Simulation summary

rev-vdW-DF2 gives CCN on the Al/Ni-terminated (110) surface of NiAl a minimum bond length from adsorbed-species carbon to surface nickel of 1.97 Å, a minimum bond length from adsorbed-species carbon to surface aluminum of 2.13 Å, a d(C–C) in the adsorbate of 1.41 Å and an internal C-N bond length of the adsorbate of 1.18 Å.